{"formula": "polar orthorhombic (Pca21) Hf₀.₅Zr₀.₅O₂ with Ti on 12.5% of the cation sites", "case": "(001) film at +2% biaxial strain, one quasi-random Hf14Zr14Ti4O64 cell, uniform polarization reversal with oxygen crossing the cation planes, through Pbcm", "xc": "r2SCAN+rVV10", "mean distance moved by the anions relative to the cations [Å]": 0.818, "path-averaged Z* per anion [e]": -2.08}
{"formula": "amorphous In-Zn oxide (In:Zn = 1:5)", "case": "Zn atom (with a share of the trapped electrons; neighbours O at 1.97, 2.04 and 2.10 Å; nearest metal Zn at 2.58 Å; 1.64 Å from the defect) at an O vacancy with one H 2.2 Å away (charge -1; as H on metal; the missing O was bonded to 4 Zn; the metals nearest to the vacant site are Zn at 1.6 Å, Zn at 1.6 Å, Zn at 1.9 Å, Zn at 2.3 Å and Zn at 3.4 Å)", "xc": "LAK ΔSCF on r2SCAN geometries", "remark": "not checked against measurements; a learned potential made the glass; it may ionize in a larger cell; metals trap two of the electrons, and in HSE06 such forms are almost never as stable as charge +1; without the cell's charged background, about 0.2 eV higher per unit of positive charge", "Zn 2p binding energy relative to the average for zinc in the defect-free film [eV]": -0.14}
{"formula": "(100)-oriented Si₀.₅Ge₀.₅ with a 2×1 surface whose dimer atoms each carry one H", "case": "etch step (*Si)SiH3 + *Ge-H → *Si-*Ge + SiH4(g) (SiH4 leaving, with a neighbour's H; once the site has reacted with 2 H2), at the Si that starts bonded to H at 1.48, H at 1.49, H at 1.49 and Si at 2.35 Å, whose 2.35 Å bond breaks, 1.22 nm² cell", "xc": "r2SCAN+rVV10", "remark": "this method missed its lab check on barriers; a lower path may exist; may include the relief of strain in an etched pit; one random arrangement of the alloy", "reverse activation barrier with respect to the adsorbed final state [eV]": 0.31}
{"formula": "interstitial-type O defect near the boundary of non-crystalline SiO₂ on non-crystalline InGaZnO₄", "case": "4.7 Å into the amorphous InGaZnO4 from interface 1, bonded to 1 In + 1 O + 1 Zn at charge +2, bonded to 1 Ga + 1 In + 1 Zn at charge -2", "xc": "DFT-HSE06", "remark": "one site in one model; its depth differs with its charge", "spin-only total magnetic moment of the supercell, charge state +1 [Bohr magnetons]": 1, "d(O–O), shortest bond of the O atom, q = +1 [Å]": 1.299, "q_IAO(O), charge state +1 [e]": -0.22, "maximum on-site spin moment from Hirshfeld partitioning, on O, charge state +1 [Bohr magnetons]": 0.47}